Relaxed structures from a DFT study of the aqueous cleavage of the Si-N bond of Si(OSi(OH)3)(OH)2-NHSiH3 (a cluster model of nitride with silica on it) by HO2⁻ (keeping its O-O bond); 3 further explicit waters

They can include metastable forms and fragments. Learned potentials proposed many of the starting structures.

The reactants' complex (16 H, 1 N, 11 O and 3 Si atoms, charge -1, singlet), relaxed in B3LYP-D4 in a continuum of water:
31
pbc="F F F"
O 1.638 2.723 -1.944
Si 0.035 2.423 -1.876
O -0.658 3.872 -2.187
O -0.472 1.364 -3.014
O -0.378 1.89 -0.388
Si -0.15 0.62 0.64
O 0.397 1.342 2.024
O 0.834 -0.471 0.015
N -1.679 -0.13 1.021
Si -2.429 -1.411 0.101
O -1.044 -1.407 3.511
O 0.337 -1.002 3.628
O 1.477 -2.4 1.679
O 3.053 0.673 -0.897
O 0.464 -1.115 -2.518
H 2.237 2.024 -1.565
H -1.611 3.904 -2.353
H -0.184 0.416 -2.908
H 0.482 0.707 2.766
H 2.273 0.183 -0.496
H -2.363 0.529 1.406
H -1.546 -2.601 0.113
H -3.722 -1.74 0.748
H -2.692 -1.043 -1.315
H 0.806 -1.618 2.985
H 1.24 -1.709 0.983
H 0.96 -3.186 1.447
H -1.33 -0.961 2.667
H 3.612 0.921 -0.146
H 0.598 -0.969 -1.533
H -0.185 -1.83 -2.593

The products' complex (16 H, 1 N, 11 O and 3 Si atoms, charge -1, singlet), relaxed in B3LYP-D4 in a continuum of water:
31
pbc="F F F"
O 1.045 -0.954 -2.939
Si 1.241 0.28 -1.897
O -0.105 1.189 -1.723
O 2.396 1.232 -2.565
O 1.744 -0.265 -0.448
Si 1.493 -1.204 0.869
O 3.036 -1.548 1.352
O 0.529 -2.436 0.659
N -0.174 2.633 0.952
Si -1.78 2.544 1.63
O 0.754 -0.254 2.057
O 1.499 0.972 2.31
O 0.289 -3.254 -1.822
O -2.051 -1.895 0.72
O -2.382 -0.09 -1.267
H 0.779 -1.845 -2.571
H -0.971 0.723 -1.536
H 2.548 2.108 -2.181
H 3.128 -2.138 2.114
H -1.065 -2.104 0.733
H 0.236 3.57 0.944
H -1.735 3.163 2.977
H -2.818 3.243 0.825
H -2.159 1.117 1.74
H 0.911 1.645 1.83
H 0.395 -3.004 -0.85
H 0.915 -3.978 -1.972
H -0.089 2.241 0.005
H -2.225 -1.46 1.568
H -3.1 0.504 -1.004
H -2.284 -0.734 -0.513

An intermediate (16 H, 1 N, 11 O and 3 Si atoms, charge -1, singlet), relaxed in B3LYP-D4 in a continuum of water:
31
pbc="F F F"
O 1.426 2.537 2.209
Si 0.215 1.684 1.5
O -0.877 2.801 1.035
O -0.375 0.659 2.63
O 0.764 0.861 0.215
Si 0.523 -0.471 -0.756
O 1.876 -1.088 -1.53
O -0.85 -1.288 -0.657
N 1.29 -1.633 0.872
Si 3.005 -1.426 1.305
O 0.126 0.681 -2.093
O -0.169 0.008 -3.346
O -2.586 -0.89 -2.495
O -1.747 2.484 -1.483
O -2.079 -1.134 1.617
H 2.123 2.04 2.662
H -1.243 2.723 0.111
H -1.063 0.002 2.324
H 1.989 -0.746 -2.429
H -2.608 2.039 -1.505
H 1.093 -2.604 0.609
H 3.808 -2.33 0.457
H 3.201 -1.779 2.733
H 3.392 -0.016 1.102
H -1.11 -0.287 -3.207
H -1.958 -1.048 -1.699
H -3.162 -0.158 -2.23
H 0.672 -1.44 1.666
H -1.089 1.791 -1.769
H -2.952 -0.75 1.447
H -1.637 -1.221 0.702

An intermediate (16 H, 1 N, 11 O and 3 Si atoms, charge -1, singlet), relaxed in B3LYP-D4 in a continuum of water:
31
pbc="F F F"
O 1.534 -0.167 -2.02
Si 0.575 1.144 -1.776
O -0.43 1.396 -3.048
O 1.549 2.448 -1.667
O -0.32 0.965 -0.44
Si -0.639 0.082 0.931
O -2.119 0.32 1.711
O 0.237 1.247 1.922
N 0.393 -1.241 1.369
Si 1.937 -1.141 2.124
O -1.617 -1.031 -0.23
O -2.453 -1.994 0.46
O 2.115 2.878 0.94
O -0.025 -2.411 -1.926
O -2.729 0.054 -2.435
H 1.067 -1.041 -2.034
H -1.303 0.935 -2.958
H 1.824 2.679 -0.738
H -2.086 0.869 2.506
H 0.179 1.142 2.882
H 0.16 -2.152 0.977
H 2.901 -0.265 1.406
H 2.508 -2.515 2.145
H 1.878 -0.657 3.53
H -2.868 -1.423 1.14
H 1.885 3.777 1.218
H 1.422 2.292 1.356
H -0.647 -2 -1.271
H 0.405 -3.135 -1.447
H -2.936 -0.685 -3.027
H -2.395 -0.371 -1.599

An intermediate (16 H, 1 N, 11 O and 3 Si atoms, charge -1, singlet), relaxed in B3LYP-D4 in a continuum of water:
31
pbc="F F F"
O -0.374 -1.077 2.095
Si 0.767 -1.401 0.945
O 0.408 -2.572 -0.067
O 2.142 -1.793 1.787
O 1.061 0.02 0.159
Si 0.69 0.942 -1.155
O -0.634 1.965 -1.075
O 1.845 1.042 -2.354
N 1.682 2.426 -0.258
Si 1.459 2.526 1.528
O 0.395 -1.445 -2.385
O -0.329 -0.246 -2.002
O -2.781 -1.013 -1.033
O -2.35 0.576 1.149
O -2.03 -3.507 -0.086
H -1.109 -0.478 1.813
H 0.409 -1.968 -1.502
H 2.441 -1.151 2.447
H -1.427 1.649 -1.533
H 1.727 0.377 -3.049
H 1.438 3.313 -0.713
H 2.391 1.579 2.166
H 0.051 2.245 1.854
H 1.799 3.912 1.928
H 2.678 2.288 -0.467
H -1.914 -0.754 -1.43
H -2.619 -1.924 -0.688
H -1.837 1.3 0.752
H -2.602 0.013 0.371
H -2.303 -3.666 0.83
H -1.074 -3.18 -0.026

A reactant or product on its own (6 H, 8 O and 2 Si atoms, singlet), relaxed in B3LYP-D4 in a continuum of water:
16
pbc="F F F"
O 0.933 -1.052 -1.947
O 1.368 0.309 -1.664
Si 0.053 1.217 -1.161
O -1.084 1.385 -2.304
O 0.633 2.711 -0.926
O -0.553 0.524 0.176
Si -0.4 -0.594 1.349
O 0.662 -1.669 0.702
O 0.106 0.046 2.756
O -1.831 -1.252 1.748
H 0.981 -1.471 -1.051
H -1.719 0.673 -2.47
H 1.315 2.873 -0.257
H 0.916 -2.473 1.181
H 0.961 0.501 2.793
H -2.342 -1.729 1.077
